## β-Si3N4(0001) with Si–H and NH densities of 6.0 and 6.0 nm⁻², one impact of a neutral 50 eV Ar atom, perpendicular impact on a slab at 0 K, lateral offsets of 0.10 Å from H lying 0.6 Å above the uppermost host atom and 0.53 Å from N lying 0.2 Å below it, depth positive below that atom
r2SCAN molecular dynamics results
remark: one trajectory, not a mean
projectile depth d(t = 24.1 fs): -0.44 Å
projectile depth d(t = 31.8 fs): 0.14 Å
projectile depth d(t = 97.2 fs): 0.86 Å
projectile depth d(t = 151.9 fs): -0.53 Å
projectile depth d(t = 185.1 fs): -1.59 Å
projectile depth d(t = 232.1 fs): -3.20 Å

## clean W(110) dosed with 14.2 O atoms per nm², one impact of a neutral 25 eV Ar atom, incidence along the normal, b = 1.59 Å to O at height 1.2 Å above the top and b = 1.61 Å to O at height 1.2 Å above the top, aimed 0.1 Å from the highest W atom, slab at 0 K, depths referenced to the host's highest atom, positive below, negative above
r2SCAN molecular dynamics results
remark: one trajectory, not a mean
projectile depth d(t = 1.2 fs): -4.26 Å
projectile depth d(t = 7.1 fs): -3.61 Å
projectile depth d(t = 13 fs): -2.97 Å
projectile depth d(t = 19.1 fs): -2.35 Å
projectile depth d(t = 27.2 fs): -1.72 Å
projectile depth d(t = 30.4 fs): -1.61 Å

## Si(100)-(2×1):F with one F per dimer Si atom, one impact of a neutral 5 eV F atom, normal incidence, b = 1.31 Å and 0.63 Å to Si atoms at 2.5 Å and 3.9 Å below the top respectively, Ts = 0 K, depth counted from the highest atom of the host, positive below
r2SCAN molecular dynamics results
remark: one trajectory, not a mean
projectile depth d(t = 50.8 fs): 0.31 Å
projectile depth d(t = 58.3 fs): 0.93 Å
projectile depth d(t = 68.8 fs): 1.73 Å
projectile depth d(t = 87.8 fs): 2.61 Å
projectile depth d(t = 175.2 fs): 3.54 Å
projectile depth d(t = 259.2 fs): 3.44 Å

## HCl-treated α-cristobalite SiO2(101), 4.9 single silanols and 4.9 added HCl per nm², one impact of a neutral 50 eV Ar atom, θ = 0°, aim point 0.1 Å from the topmost Si atom, impact parameters 1.42 Å to Cl at 2.3 Å above the top and 0.07 Å to H at 0.8 Å above the top, T = 0 K, depth positive below the host's topmost atom and negative above
r2SCAN molecular dynamics results
remark: one trajectory, not a mean
projectile depth d(t = 0.8 fs): -5.68 Å
projectile depth d(t = 5 fs): -5.03 Å
projectile depth d(t = 9.2 fs): -4.38 Å
projectile depth d(t = 13.4 fs): -3.74 Å
projectile depth d(t = 17.7 fs): -3.12 Å
projectile depth d(t = 22.4 fs): -2.52 Å

## bare TiN(100) surface, one impact of a neutral 25 eV Xe atom, at normal incidence, trajectory 1.08 Å from the outermost N and 1.12 Å from Ti lying 0.2 Å below the top, 0 K substrate, depths referenced to the uppermost host atom, positive downward, negative above it
r2SCAN molecular dynamics results
remark: one trajectory, not a mean
projectile depth d(t = 1.3 fs): -4.32 Å
projectile depth d(t = 11.6 fs): -3.70 Å
projectile depth d(t = 22.3 fs): -3.05 Å
projectile depth d(t = 33.1 fs): -2.40 Å
projectile depth d(t = 44.4 fs): -1.76 Å
projectile depth d(t = 55 fs): -1.26 Å

## clean Ru(0001) surface, one impact of a neutral 50 eV Ar atom, θ = 0° from the surface normal, impact parameter b = 0.77 Å (Ru, top layer) and 1.30 Å (Ru, depth 2.0 Å), T_slab = 0 K, depth = 0 at the topmost host atom, negative above
r2SCAN molecular dynamics results
remark: one trajectory, not a mean
projectile depth d(t = 0.8 fs): -4.02 Å
projectile depth d(t = 5 fs): -3.37 Å
projectile depth d(t = 9.2 fs): -2.72 Å
projectile depth d(t = 13.4 fs): -2.07 Å
projectile depth d(t = 17.8 fs): -1.43 Å
projectile depth d(t = 22 fs): -0.97 Å

## clean Si0.5Ge0.5(100)-p(2×2) surface with buckled dimers, one impact of a neutral 15 eV Ar atom, incident along the normal, aimed at a point 0.1 Å from the highest atom, which is Ge, on a line that passes 0.09 Å from Ge at the top and 1.84 Å from Ge 1.7 Å below the top, slab at 0 K, at the moment of the greatest force on the projectile
r2SCAN molecular dynamics results
remark: the slab is thin for this impact; one trajectory, not a mean
signed depth of the projectile from the uppermost host atom (positive downward): -1.48 Å

## reconstructed amorphous Al2O3 with F, one impact of a neutral 35 eV Ar atom, 0° incidence, targeted 0.1 Å from the highest atom, which is F, passing 0.07 Å from F 1.3 Å over the top and 0.98 Å from Al level with the top, 0 K slab, z positive into the surface from the host's highest atom
r2SCAN molecular dynamics results
remark: one trajectory, not a mean; a learned potential made the glass
projectile depth d(t = 51.5 fs): -1.30 Å
projectile depth d(t = 75.9 fs): -0.69 Å
projectile depth d(t = 149.3 fs): -0.12 Å
projectile depth d(t = 175.1 fs): -0.72 Å
projectile depth d(t = 199.8 fs): -1.33 Å
projectile depth d(t = 251.7 fs): -2.60 Å

## isolated h-BN monolayer, one impact of a neutral 5 eV H atom, 0° (normal) incidence, 0.71 Å from B and 0.73 Å from N, both at zero depth, 0 K, depth below the topmost host atom, negative for positions above it
r2SCAN molecular dynamics results
remark: one trajectory, not a mean
projectile depth d(t = 14.2 fs): -1.62 Å
projectile depth d(t = 16.7 fs): -2.24 Å
projectile depth d(t = 19.1 fs): -2.86 Å

## clean m-HfO2(-111), one impact of a neutral 25 eV Kr atom, normal impact, in-plane distance from the aim point 0.80 Å for O (depth 1.2 Å) and 1.59 Å for Hf (depth 1.2 Å), sample at 0 K, depths referenced to the topmost host atom, negative outward
r2SCAN molecular dynamics results
remark: one trajectory, not a mean
projectile depth d(t = 48.9 fs): 0.17 Å
projectile depth d(t = 69.3 fs): 0.59 Å
projectile depth d(t = 138.4 fs): -0.04 Å
projectile depth d(t = 186.4 fs): -1.12 Å
projectile depth d(t = 234.4 fs): -2.34 Å
projectile depth d(t = 280.3 fs): -3.53 Å

## bare amorphous InGaZnO4, one impact of a neutral 15 eV Ar atom, incident along the normal, aimed at a point 0.1 Å from the highest In atom, on a line that passes 1.69 Å from O at the top and 0.10 Å from In 1.2 Å below the top, slab at 0 K, depths below the host's highest atom, negative above it
r2SCAN molecular dynamics results
remark: one trajectory, not a mean; a learned potential made the glass
projectile depth d(t = 54.1 fs): -0.94 Å
projectile depth d(t = 66.8 fs): -1.46 Å
projectile depth d(t = 79.3 fs): -1.98 Å